Relaxed structures from a DFT study of interstitial C at the coincidence interface of Si-terminated CoSi2(111) with bcc Ta(110)

They can include metastable forms and reference structures, such as a clean host or a free molecule. Learned potentials proposed many of the starting structures, and made any amorphous part.

A slab (CCo40Si80Ta64), relaxed in r2SCAN with the first 46 atoms held:
185
Lattice="-7.5171 6.51 0 -11.2757 -6.51 0 0 0 32.52" pbc="T T F"
Ta -9.664 -2.753 13.342
Ta -4.026 0.502 13.342
Ta -9.884 -5.532 13.446
Ta -7.089 -3.872 13.446
Ta -4.246 -2.277 13.446
Ta -1.451 -0.617 13.446
Ta -12.078 1.443 13.362
Ta -6.44 4.698 13.362
Ta -12.563 -4.245 13.474
Ta -12.2 -1.425 13.501
Ta -6.924 -0.99 13.474
Ta -14.822 -0.315 13.495
Ta -9.559 0.113 13.534
Ta -6.562 1.83 13.501
Ta -9.183 2.94 13.495
Ta -3.922 3.368 13.534
Si -11.538 -5.493 15.456
Si -13.61 -2.161 15.462
Si -5.9 -2.238 15.456
Si -7.972 1.094 15.462
Si -15.421 1.192 15.481
Si -9.783 4.447 15.481
Si -9.727 -1.806 15.61
Si -11.273 0.977 15.641
Si -4.089 1.449 15.61
Si -5.635 4.232 15.641
Co -11.519 -3.186 15.871
Co -13.409 0.112 15.93
Co -5.881 0.069 15.871
Co -7.771 3.367 15.93
Co -7.893 -3.146 15.977
Co -2.255 0.109 15.977
Co -17.198 -0.037 16.06
Co -11.56 3.218 16.06
Co -9.548 0.086 16.647
Co -3.91 3.341 16.647
Si -13.279 -4.304 16.847
Si -7.641 -1.049 16.847
Si -9.732 -4.263 16.88
Si -4.094 -1.008 16.88
Si -13.495 2.228 16.899
Si -7.856 5.483 16.899
Si -11.634 -1.023 17.003
Si -15.302 -0.924 17.036
Si -5.996 2.232 17.003
Si -9.663 2.331 17.036
Ta -11.328 -6.34 6.501
Ta -8.504 -4.713 6.501
Ta -11.089 -3.485 6.503
Ta -5.691 -3.085 6.501
Ta -13.674 -2.271 6.511
Ta -8.273 -1.863 6.5
Ta -2.866 -1.458 6.501
Ta -16.259 -1.053 6.504
Ta -10.856 -0.642 6.51
Ta -5.451 -0.23 6.503
Ta -13.435 0.574 6.503
Ta -8.037 0.984 6.511
Ta -2.635 1.392 6.501
Ta -10.622 2.201 6.504
Ta -5.218 2.613 6.51
Ta -7.797 3.829 6.504
Ta -9.916 -5.527 8.752
Ta -12.503 -4.304 8.759
Ta -7.096 -3.9 8.753
Ta -15.085 -3.084 8.772
Ta -9.684 -2.675 8.755
Ta -4.278 -2.272 8.752
Ta -12.268 -1.459 8.771
Ta -6.865 -1.049 8.758
Ta -1.458 -0.645 8.753
Ta -14.851 -0.242 8.763
Ta -9.447 0.171 8.772
Ta -4.046 0.58 8.755
Ta -12.029 1.385 8.759
Ta -6.63 1.796 8.771
Ta -9.213 3.013 8.763
Ta -6.391 4.64 8.759
Ta -11.319 -6.339 11.082
Ta -8.505 -4.711 11.081
Ta -11.114 -3.496 11.081
Ta -5.681 -3.085 11.082
Ta -13.685 -2.275 11.136
Ta -8.262 -1.864 11.09
Ta -2.867 -1.456 11.081
Ta -16.25 -1.046 11.101
Ta -10.863 -0.647 11.106
Ta -5.477 -0.242 11.081
Ta -13.452 0.56 11.088
Ta -8.047 0.981 11.135
Ta -2.625 1.391 11.091
Ta -10.612 2.209 11.101
Ta -5.225 2.609 11.105
Ta -7.814 3.815 11.088
Si -11.631 -3.134 18.392
Si -7.904 -3.127 18.38
Si -17.286 0.11 18.431
Si -13.523 0.136 18.447
Si -5.986 0.115 18.388
Si -2.267 0.111 18.38
Si -11.638 3.353 18.427
Si -7.884 3.387 18.433
Si -9.88 0.17 18.777
Si -4.249 3.412 18.776
Co -13.558 -4.188 19.085
Co -7.92 -0.916 19.089
Co -9.788 -4.21 19.154
Co -4.151 -0.978 19.155
Co -13.56 2.317 19.167
Co -7.917 5.558 19.162
Co -11.716 -0.998 19.265
Co -15.413 -0.907 19.292
Co -6.093 2.246 19.266
Co -9.763 2.347 19.306
Si -11.678 -5.292 19.948
Si -9.786 -2.071 20.002
Si -6.039 -2.034 19.968
Si -11.72 1.242 20.023
Si -4.139 1.176 19.985
Si -15.43 1.257 19.984
Si -9.787 4.515 20
Si -6.073 4.493 20.026
Si -13.556 -2.056 20.053
Si -7.917 1.22 20.114
Si -7.91 -0.935 21.405
Si -13.532 -4.217 21.472
Si -9.792 -4.207 21.499
Si -4.156 -0.973 21.495
Si -13.576 2.311 21.508
Si -7.921 5.565 21.492
Si -15.431 -0.996 21.587
Si -11.68 -0.975 21.566
Si -9.801 2.29 21.581
Si -6.035 2.266 21.552
Co -11.667 -5.29 22.248
Co -13.54 -2.08 22.329
Co -9.737 -2.009 22.312
Co -6.083 -2.005 22.295
Co -15.443 1.175 22.271
Co -11.712 1.23 22.294
Co -4.111 1.211 22.264
Co -6.052 4.432 22.304
Co -9.799 4.458 22.298
Co -7.919 1.186 22.463
Si -7.914 -3.232 23.031
Si -5.946 0.163 23.047
Si -7.923 3.406 22.989
Si -11.648 -3.136 23.089
Si -17.327 0.102 23.064
Si -13.57 0.101 23.076
Si -2.252 0.115 23.059
Si -9.88 0.166 23.068
Si -11.699 3.398 23.07
Si -4.152 3.364 23.088
Co -7.914 -1 23.817
Si -11.681 -5.315 24.558
Si -13.566 -2.086 24.624
Si -5.968 -2.081 24.638
Si -15.446 1.17 24.59
Si -11.677 1.198 24.578
Si -4.125 1.184 24.552
Si -9.741 4.413 24.594
Si -6.089 4.401 24.601
Si -9.853 -2.077 24.652
Si -7.916 1.578 24.795
C -7.922 3.591 25.016
Co -7.909 -3.135 25.304
Co -6.17 0.146 25.336
Co -9.659 0.154 25.349
Co -11.679 -3.163 25.392
Co -17.333 0.039 25.354
Co -2.28 0.048 25.35
Co -13.531 0.115 25.364
Co -11.608 3.396 25.397
Co -4.217 3.365 25.397
Si -13.565 -4.258 26.02
Si -9.78 -4.273 25.998
Si -15.395 -0.954 25.985
Si -11.636 -0.953 26
Si -4.233 -0.907 25.974
Si -13.552 2.282 25.976
Si -7.921 5.51 26.004
Si -7.915 -1.079 26.217
Si -10.042 2.128 26.2
Si -5.771 2.104 26.196

A slab (CCo40Si80Ta64), relaxed in r2SCAN with the first 46 atoms held:
185
Lattice="-7.5171 6.51 0 -11.2757 -6.51 0 0 0 32.52" pbc="T T F"
Ta -9.664 -2.753 13.342
Ta -4.026 0.502 13.342
Ta -9.884 -5.532 13.446
Ta -7.089 -3.872 13.446
Ta -4.246 -2.277 13.446
Ta -1.451 -0.617 13.446
Ta -12.078 1.443 13.362
Ta -6.44 4.698 13.362
Ta -12.563 -4.245 13.474
Ta -12.2 -1.425 13.501
Ta -6.924 -0.99 13.474
Ta -14.822 -0.315 13.495
Ta -9.559 0.113 13.534
Ta -6.562 1.83 13.501
Ta -9.183 2.94 13.495
Ta -3.922 3.368 13.534
Si -11.538 -5.493 15.456
Si -13.61 -2.161 15.462
Si -5.9 -2.238 15.456
Si -7.972 1.094 15.462
Si -15.421 1.192 15.481
Si -9.783 4.447 15.481
Si -9.727 -1.806 15.61
Si -11.273 0.977 15.641
Si -4.089 1.449 15.61
Si -5.635 4.232 15.641
Co -11.519 -3.186 15.871
Co -13.409 0.112 15.93
Co -5.881 0.069 15.871
Co -7.771 3.367 15.93
Co -7.893 -3.146 15.977
Co -2.255 0.109 15.977
Co -17.198 -0.037 16.06
Co -11.56 3.218 16.06
Co -9.548 0.086 16.647
Co -3.91 3.341 16.647
Si -13.279 -4.304 16.847
Si -7.641 -1.049 16.847
Si -9.732 -4.263 16.88
Si -4.094 -1.008 16.88
Si -13.495 2.228 16.899
Si -7.856 5.483 16.899
Si -11.634 -1.023 17.003
Si -15.302 -0.924 17.036
Si -5.996 2.232 17.003
Si -9.663 2.331 17.036
Ta -11.328 -6.34 6.5
Ta -8.504 -4.713 6.501
Ta -11.088 -3.485 6.503
Ta -5.69 -3.086 6.5
Ta -13.674 -2.271 6.511
Ta -8.273 -1.863 6.5
Ta -2.866 -1.458 6.501
Ta -16.259 -1.054 6.504
Ta -10.855 -0.642 6.51
Ta -5.45 -0.23 6.502
Ta -13.435 0.573 6.503
Ta -8.036 0.984 6.511
Ta -2.635 1.392 6.5
Ta -10.621 2.201 6.504
Ta -5.217 2.613 6.51
Ta -7.797 3.829 6.503
Ta -9.916 -5.527 8.752
Ta -12.503 -4.304 8.759
Ta -7.096 -3.9 8.753
Ta -15.084 -3.085 8.773
Ta -9.684 -2.675 8.755
Ta -4.278 -2.272 8.751
Ta -12.267 -1.459 8.771
Ta -6.865 -1.049 8.758
Ta -1.458 -0.645 8.753
Ta -14.851 -0.242 8.764
Ta -9.446 0.17 8.772
Ta -4.046 0.58 8.755
Ta -12.029 1.385 8.759
Ta -6.63 1.796 8.771
Ta -9.213 3.013 8.763
Ta -6.391 4.64 8.759
Ta -11.318 -6.34 11.082
Ta -8.504 -4.711 11.081
Ta -11.114 -3.497 11.081
Ta -5.68 -3.085 11.082
Ta -13.685 -2.275 11.136
Ta -8.262 -1.864 11.09
Ta -2.867 -1.456 11.08
Ta -16.25 -1.047 11.1
Ta -10.862 -0.647 11.105
Ta -5.476 -0.242 11.081
Ta -13.451 0.559 11.088
Ta -8.047 0.981 11.135
Ta -2.624 1.391 11.09
Ta -10.612 2.209 11.101
Ta -5.225 2.608 11.105
Ta -7.814 3.815 11.088
Si -11.628 -3.131 18.394
Si -7.905 -3.136 18.379
Si -17.285 0.11 18.425
Si -13.528 0.138 18.442
Si -5.994 0.129 18.401
Si -2.263 0.121 18.38
Si -11.654 3.367 18.433
Si -7.886 3.395 18.443
Si -9.881 0.179 18.776
Si -4.235 3.435 18.781
Co -13.553 -4.183 19.095
Co -9.785 -4.216 19.143
Co -4.15 -0.955 19.148
Co -7.928 -0.925 19.084
Co -13.566 2.31 19.173
Co -7.917 5.565 19.163
Co -11.723 -0.991 19.258
Co -15.415 -0.892 19.295
Co -6.08 2.274 19.266
Co -9.778 2.363 19.297
Si -6.048 -2.027 19.945
Si -11.673 -5.286 19.961
Si -9.786 -2.068 19.987
Si -11.717 1.248 20.029
Si -7.918 1.212 20.046
Si -4.144 1.192 19.998
Si -15.434 1.261 20.028
Si -9.793 4.524 20
Si -13.559 -2.042 20.067
Si -6.071 4.505 20.053
Si -13.545 -4.206 21.481
Si -9.792 -4.194 21.471
Si -7.915 -0.948 21.48
Si -4.158 -0.944 21.491
Si -13.58 2.306 21.524
Si -7.925 5.561 21.494
Si -11.696 -0.953 21.56
Si -15.429 -0.941 21.582
Si -9.809 2.309 21.592
Si -6.044 2.313 21.579
Co -6.043 -2.017 22.236
Co -11.654 -5.29 22.264
Co -13.567 -2.056 22.34
Co -9.786 -2.035 22.274
Co -15.464 1.23 22.335
Co -11.705 1.213 22.305
Co -7.925 1.204 22.31
Co -4.143 1.231 22.29
Co -9.796 4.492 22.295
Co -6.045 4.501 22.345
Si -11.663 -3.074 23.078
Si -7.91 -3.101 23.067
Si -17.32 0.145 23.09
Si -13.579 0.131 23.107
Si -9.806 0.135 23.081
Si -6.028 0.14 23.076
Si -2.307 0.122 23.07
Si -11.696 3.396 23.055
Si -7.922 3.38 23.082
Si -4.172 3.393 23.137
Si -11.892 -5.153 24.411
Si -13.553 -2.042 24.624
Si -9.803 -2.027 24.576
Si -6.036 -2.05 24.559
Si -15.506 1.2 24.633
Si -11.69 1.203 24.603
Si -7.909 1.217 24.605
Si -4.141 1.226 24.608
Si -9.789 4.483 24.585
Si -6.049 4.554 24.639
C -17.072 0.006 25.225
Co -11.655 3.391 25.336
Co -7.904 -3.158 25.361
Co -11.68 -3.146 25.426
Co -13.612 0.141 25.395
Co -9.799 0.129 25.36
Co -6.019 0.108 25.366
Co -2.24 0.158 25.412
Co -7.865 3.401 25.379
Co -4.208 3.427 25.437
Si -7.912 -0.958 26.006
Si -4.14 -0.957 26.007
Si -11.683 -0.938 26.027
Si -6.035 2.237 26.021
Si -13.509 2.327 25.995
Si -9.784 2.302 25.993
Si -13.6 -4.188 26.094
Si -15.468 -0.926 26.056
Co -11.016 -5.663 26.255
Si -9.715 -3.894 26.266
Si -8.133 5.344 26.27

A slab (Co40Si80Ta64), relaxed in r2SCAN with the first 46 atoms held:
184
Lattice="-7.5171 6.51 0 -11.2757 -6.51 0 0 0 32.52" pbc="T T F"
Ta -9.664 -2.753 13.342
Ta -4.026 0.502 13.342
Ta -9.884 -5.532 13.446
Ta -7.089 -3.872 13.446
Ta -4.246 -2.277 13.446
Ta -1.451 -0.617 13.446
Ta -12.078 1.443 13.362
Ta -6.44 4.698 13.362
Ta -12.563 -4.245 13.474
Ta -12.2 -1.425 13.501
Ta -6.924 -0.99 13.474
Ta -14.822 -0.315 13.495
Ta -9.559 0.113 13.534
Ta -6.562 1.83 13.501
Ta -9.183 2.94 13.495
Ta -3.922 3.368 13.534
Si -11.538 -5.493 15.456
Si -13.61 -2.161 15.462
Si -5.9 -2.238 15.456
Si -7.972 1.094 15.462
Si -15.421 1.192 15.481
Si -9.783 4.447 15.481
Si -9.727 -1.806 15.61
Si -11.273 0.977 15.641
Si -4.089 1.449 15.61
Si -5.635 4.232 15.641
Co -11.519 -3.186 15.871
Co -13.409 0.112 15.93
Co -5.881 0.069 15.871
Co -7.771 3.367 15.93
Co -7.893 -3.146 15.977
Co -2.255 0.109 15.977
Co -17.198 -0.037 16.06
Co -11.56 3.218 16.06
Co -9.548 0.086 16.647
Co -3.91 3.341 16.647
Si -13.279 -4.304 16.847
Si -7.641 -1.049 16.847
Si -9.732 -4.263 16.88
Si -4.094 -1.008 16.88
Si -13.495 2.228 16.899
Si -7.856 5.483 16.899
Si -11.634 -1.023 17.003
Si -15.302 -0.924 17.036
Si -5.996 2.232 17.003
Si -9.663 2.331 17.036
Ta -11.328 -6.34 6.5
Ta -8.504 -4.713 6.501
Ta -11.089 -3.485 6.502
Ta -5.69 -3.086 6.5
Ta -13.674 -2.271 6.511
Ta -8.273 -1.863 6.5
Ta -2.866 -1.458 6.5
Ta -16.259 -1.053 6.504
Ta -10.856 -0.642 6.509
Ta -5.451 -0.23 6.502
Ta -13.435 0.574 6.503
Ta -8.036 0.984 6.51
Ta -2.635 1.393 6.5
Ta -10.621 2.201 6.504
Ta -5.218 2.613 6.51
Ta -7.797 3.829 6.503
Ta -9.916 -5.527 8.752
Ta -12.503 -4.304 8.758
Ta -7.096 -3.9 8.752
Ta -15.084 -3.085 8.772
Ta -9.684 -2.675 8.755
Ta -4.278 -2.272 8.751
Ta -12.267 -1.459 8.771
Ta -6.865 -1.05 8.758
Ta -1.458 -0.645 8.753
Ta -14.851 -0.242 8.763
Ta -9.446 0.17 8.772
Ta -4.046 0.58 8.755
Ta -12.029 1.385 8.759
Ta -6.63 1.796 8.771
Ta -9.213 3.013 8.763
Ta -6.391 4.64 8.759
Ta -11.318 -6.34 11.081
Ta -8.505 -4.711 11.08
Ta -11.114 -3.497 11.081
Ta -5.681 -3.085 11.081
Ta -13.685 -2.275 11.136
Ta -8.262 -1.864 11.09
Ta -2.867 -1.456 11.08
Ta -16.25 -1.046 11.1
Ta -10.862 -0.647 11.105
Ta -5.476 -0.241 11.08
Ta -13.452 0.559 11.088
Ta -8.047 0.981 11.135
Ta -2.624 1.391 11.09
Ta -10.612 2.209 11.1
Ta -5.224 2.608 11.105
Ta -7.814 3.815 11.088
Si -11.629 -3.13 18.394
Si -7.907 -3.133 18.381
Si -17.285 0.11 18.421
Si -13.524 0.138 18.441
Si -5.995 0.128 18.401
Si -2.264 0.119 18.38
Si -11.65 3.366 18.43
Si -7.885 3.396 18.441
Si -9.876 0.183 18.777
Si -4.229 3.428 18.779
Co -13.548 -4.189 19.102
Co -9.79 -4.217 19.144
Co -4.152 -0.96 19.149
Co -7.926 -0.925 19.088
Co -13.561 2.311 19.172
Co -7.917 5.567 19.165
Co -11.718 -0.988 19.258
Co -15.411 -0.895 19.292
Co -6.079 2.273 19.266
Co -9.774 2.367 19.298
Si -11.672 -5.288 19.962
Si -9.784 -2.067 19.989
Si -6.049 -2.027 19.951
Si -11.713 1.25 20.026
Si -4.144 1.187 19.989
Si -15.431 1.263 20.002
Si -9.794 4.526 20.003
Si -6.069 4.502 20.037
Si -13.552 -2.047 20.055
Si -7.918 1.214 20.053
Si -13.543 -4.211 21.487
Si -9.793 -4.193 21.466
Si -7.922 -0.942 21.485
Si -4.164 -0.947 21.496
Si -13.574 2.31 21.518
Si -7.924 5.566 21.488
Si -11.694 -0.951 21.561
Si -15.43 -0.943 21.572
Si -9.807 2.321 21.594
Si -6.055 2.311 21.576
Co -6.054 -2.022 22.244
Co -11.65 -5.294 22.284
Co -13.569 -2.057 22.324
Co -9.791 -2.037 22.281
Co -15.454 1.236 22.299
Co -11.693 1.224 22.302
Co -7.932 1.211 22.325
Co -4.152 1.227 22.272
Co -9.79 4.504 22.302
Co -6.05 4.494 22.326
Si -11.673 -3.079 23.082
Si -7.92 -3.104 23.073
Si -17.293 0.134 23.06
Si -13.562 0.137 23.076
Si -9.811 0.131 23.092
Si -6.036 0.138 23.07
Si -2.319 0.14 23.08
Si -11.691 3.412 23.059
Si -7.929 3.389 23.093
Si -4.17 3.375 23.103
Si -11.773 -5.225 24.456
Si -6.08 -2.052 24.572
Si -13.563 -2.047 24.611
Si -9.825 -2.025 24.597
Si -15.477 1.196 24.584
Si -11.696 1.226 24.604
Si -4.178 1.231 24.591
Si -7.933 1.258 24.621
Si -9.804 4.515 24.61
Si -6.029 4.511 24.604
Co -11.679 3.407 25.337
Co -7.976 -3.2 25.377
Co -11.697 -3.101 25.387
Co -6.07 0.117 25.352
Co -13.613 0.159 25.365
Co -9.804 0.154 25.372
Co -2.306 0.168 25.383
Co -4.211 3.401 25.411
Co -7.878 3.489 25.394
Si -15.375 -0.99 26.018
Si -7.938 -0.991 26.013
Si -11.702 -0.912 26.002
Si -4.191 -0.944 25.983
Si -13.535 2.343 26.001
Si -9.784 2.343 26.005
Si -6.067 2.254 26.027
Si -13.606 -4.167 26.141
Si -9.804 -4.105 26.228
Si -8.01 5.531 26.237
Co -11.622 -5.312 26.571
